clean Mo(110), inhibitor layer of 1-hexene (bound by BuCHCH2 → BuCHCH2*), 1.54 nm² cell / rev-vdW-DF2//r2SCAN+rVV10 (remark: r2SCAN+rVV10 missed its lab check on layers' densities and losses; another form of the layer is likelier) / saturation uptake per unit area, until sites run out or further molecules gain over 0.7 eV less than the first: 3.3 molecules per nm²
non-crystalline Al₂O₃ with 7.2 surface OH groups per square nanometer, reaction O-[C3H9Si]* + WF6 → O-WF5* + [C3H9Si]F at a full inhibitor layer of (dimethylamino)trimethylsilane (bound by SiMe3(NMe2) + H* → SiC3H9* + C2H7N; 2.7 per nm²), 1.11 nm² cell / optB88-vdW//r2SCAN+rVV10 (remark: not checked against measurements; one patch of a glass that a learned potential made; the slab has a lower form) / ΔETS (vs. separated reactants): 0.59 eV / energy barrier with respect to the adsorbed state: 1.11 eV / reaction energy to the adsorbed products, relative to the separated reactants: -1.85 eV / reaction energy between isolated reactants and isolated products: -0.95 eV
Si₀.₅Ge₀.₅(100) with OH on each dimer's Si and H on its Ge, on alternate sides of the row, tricarbonyl(trimethylenemethane)ruthenium adsorbed on a full inhibitor layer of (dimethylamino)trimethylsilane (bound by SiMe3(NMe2) + H* → SiC3H9* + C2H7N; 3.3 per nm²), less one molecule per cell,, 1.22 nm² cell / r2SCAN+rVV10 (remark: not checked against measurements; one random arrangement of the alloy) / molecular E_ads, negative for exothermic adsorption: -0.57 eV
clean Ir(111), reaction MoF6 → MoF5* + F*, 1.02 nm² cell / r2SCAN+rVV10 (remark: the saddle may be that of another motion) / dTS(Mo–F) of the bond cleaved in the reaction: 3.24 Å / lower bound on ν_imag of the transition state: 46 cm^-1 / ΔE_ZPE of the transition state with respect to the isolated reactants: -0.01 eV
hydroxylated rutile SnO2(110), with 4.7 terminal OH and 4.7 bridging OH per nm², tricarbonyl(trimethylenemethane)ruthenium adsorbed, 1.29 nm² cell / transition-state theory on optB88-vdW//r2SCAN+rVV10 (remark: not checked against measurements; sensitive to the slab's thickness) / Arrhenius E_des for intact molecular desorption at 250 °C: 0.52 eV / log10 of the rate coefficient for molecular desorption in s⁻¹ at 150 °C: 10.6 / log10 of the rate coefficient for molecular desorption in s⁻¹ at 250 °C: 11.8 / log10 of the rate coefficient for molecular desorption in s⁻¹ at 350 °C: 12.6
hydroxylated (-111) surface of monoclinic HfO₂ with terminal and bridging OH coverages of 2.3 and 2.3 nm⁻², respectively, reaction Ru(tmm)(CO)3 → RuC7H6O3* (in which the surface's O-H bond parts; Ru(tmm)(CO)3 = tricarbonyl(trimethylenemethane)ruthenium), 1.31 nm² cell / r2SCAN+rVV10 / dTS(C–O) of the bond formed in the reaction: 1.97 Å / dTS(O–H) of the bond cleaved in the reaction: 1.48 Å / lower bound on ν_imag of the transition state: 209 cm^-1 / ΔE_ZPE of the transition state with respect to the isolated reactants: 0.00 eV
bare C54-TiSi2(001), reaction [C5H4N]* + HfCl4 → Cl* + [C5H4N]HfCl3* at a full inhibitor layer of pyridine (bound by pyridine → C5H4N* + H*; 3.8 per nm²), less one molecule per cell,, 1.57 nm² cell, gas at 10 Pa / transition-state theory on optB88-vdW//r2SCAN+rVV10 (remark: not checked against measurements; a lower path may exist; from a constrained structure, not a true saddle; the product can fall back, so it assumes a further step that takes 1 s; the slab has a lower form; the top may be a constrained point on the way into the layer; with estimated vibrations) / log10 of the net rate per site in s⁻¹ at 150 °C, for this reaction in the absence of competing ones: -22.1 / log10 of the net rate per site in s⁻¹ at 250 °C, for this reaction in the absence of competing ones: -17.9 / log10 of the net rate per site in s⁻¹ at 350 °C, for this reaction in the absence of competing ones: -15.1
wurtzite CoO(0001) with 5.7 bridging OH per nm² (a model of cobalt's native oxide), carrying the product of Ru(dmbd)(CO)3 → Ru(dmbd)(CO)2* + CO, H2 adsorbed, 1.40 nm² cell, gas at 10 Pa / transition-state theory on HSE06-D3(BJ)//r2SCAN+rVV10 (remark: not checked against measurements) / log10 θ_mol,eq (fractional, non-reactive) at 250 °C: -7.5
clean W(110), reaction Mo(MeCp)(CO)2(NO) → O* + C8H7MoNO2* (Mo(MeCp)(CO)2(NO) = dicarbonyl(methylcyclopentadienyl)(nitrosyl)molybdenum) at a full inhibitor layer of butanethiol (bound by BuSH → C4H9S* + ½ H2; 6.1 per nm²), 1.48 nm² cell, gas at 10 Pa / transition-state theory on r2SCAN+rVV10 (remark: not checked against measurements; a structure isn't fully relaxed; from a constrained structure, not a true saddle; the inhibitors move aside, over an unknown barrier; with estimated vibrations) / Arrhenius parameter Ea for the rate constant from the adsorbed state at 250 °C: 4.58 eV / log₁₀ of the Arrhenius prefactor for the surface reaction starting from the adsorbed state, in s⁻¹, at 250 °C: 8.9 / log10 of the rate constant from the adsorbed state in s⁻¹ at 250 °C: -35.3 / log10 of the reaction probability per impingement at T = 250 °C: -50.2
unpassivated, adsorbate-free p(2x2) Ge(100) with asymmetric surface dimers, reaction PH2(tBu) → PH(tBu)* + H* (PH2(tBu) = (tert-butyl)phosphine), 1.28 nm² cell, gas at 10 Pa / transition-state theory on r2SCAN+rVV10 (remark: this method missed its lab check on sticking probabilities; a lower path may exist; the product can fall back, so it assumes a further step that takes 1 s) / log10 of the net rate per site in s⁻¹ at 150 °C, for this reaction in the absence of competing ones: 2.8 / log10 of the net rate per site in s⁻¹ at 250 °C, for this reaction in the absence of competing ones: 2.4 / log10 of the net rate per site in s⁻¹ at 350 °C, for this reaction in the absence of competing ones: 0.7 / log10 of the net rate per site in s⁻¹ at 450 °C, for this reaction in the absence of competing ones: -1.2
bare Cu(111), reaction Ru(tmm)(CO)3 → Ru(CO)3* + tmm* (Ru(tmm)(CO)3 = tricarbonyl(trimethylenemethane)ruthenium) at a full inhibitor layer of benzenethiol (bound by PhSH → C6H5S* + ½ H2; 5.4 per nm²), less one molecule per cell,, 1.48 nm² cell, gas at 10 Pa / transition-state theory on r2SCAN+rVV10 (remark: not checked against measurements; a lower path may exist; from a constrained structure, not a true saddle; includes a rearrangement of the surface; the inhibitors move aside, over an unknown barrier; the top may be a constrained point on the way into the layer; with estimated vibrations) / log₁₀ of the Arrhenius prefactor for the surface reaction starting from the adsorbed state, in s⁻¹, at 250 °C: 12.6 / log10 of the rate constant from the adsorbed state in s⁻¹ at 250 °C: -27.1 / log10 of the reaction probability per impingement at T = 250 °C: -41.5
α-cristobalite SiO₂(101) slab terminated by single silanols at a coverage of 4.9 nm⁻², HfCl4 adsorbed on a full inhibitor layer of (dimethylamino)trimethylsilane (bound by SiMe3(NMe2) + H* → SiC3H9* + C2H7N; 2.5 per nm²), less one molecule per cell,, 1.63 nm² cell / transition-state theory on ωB97M-V//r2SCAN+rVV10 (remark: not checked against measurements; with estimated vibrations) / Arrhenius E_des for intact molecular desorption at 250 °C: 1.23 eV / log10 of the rate coefficient for molecular desorption in s⁻¹ at 150 °C: 3.4 / log10 of the rate coefficient for molecular desorption in s⁻¹ at 250 °C: 6.3 / log10 of the rate coefficient for molecular desorption in s⁻¹ at 350 °C: 8.2
bare TiN(100) surface, reaction Hf(MeCp)2Me2 → Hf(MeCp)Me2* + MeCp* (Hf(MeCp)2Me2 = dimethylbis(methylcyclopentadienyl)hafnium), 1.78 nm² cell / rev-vdW-DF2//r2SCAN+rVV10 (remark: r2SCAN+rVV10 missed its lab check on barriers) / energy barrier with respect to the adsorbed state: 1.40 eV / ΔETS (vs. separated reactants): 0.42 eV
clean Ru(0001), reaction Cu(hfac)2 → Cu(hfac)* + hfac* (Cu(hfac)2 = bis(hexafluoroacetylacetonato)copper) at a full inhibitor layer of (dimethylamino)trimethylsilane (bound by SiMe3(NMe2) → SiC5H14N* + ½ H2; 1.9 per nm²), less one molecule per cell,, 1.57 nm² cell / rev-vdW-DF2//r2SCAN+rVV10 (remark: not checked against measurements) / reaction energy to the adsorbed products, relative to the separated reactants: -3.82 eV
amorphous Si3N4 with 4.3 NH2 and 4.3 NH per nm², reaction Ru(tmm)(CO)3 → Ru(tmm)(CO)2* + CO (Ru(tmm)(CO)3 = tricarbonyl(trimethylenemethane)ruthenium) at a full inhibitor layer of phenol (bound by phenol → C6H5O* + H*; 1.7 per nm²), 1.16 nm² cell / optB88-vdW//r2SCAN+rVV10 (remark: not checked against measurements; its edge-sharing tetrahedra may be unusually reactive; one patch of a glass that a learned potential made; the slab has a lower form) / reaction energy to the adsorbed products, relative to the separated reactants: 0.15 eV / reaction energy between isolated reactants and isolated products: 0.28 eV
(0001) face of 4H-SiC with a single hydrogen atom on every outermost silicon, reaction Si-H* + MoCl5 → Si-MoCl4* + HCl, 0.98 nm² cell / rev-vdW-DF2//r2SCAN+rVV10 (remark: r2SCAN+rVV10 missed its lab check on barriers; from a constrained structure, not a true saddle; on the hexagonally stacked one of this polytype's two terraces) / energy barrier with respect to the adsorbed state: 2.08 eV / ΔETS (vs. separated reactants): 1.73 eV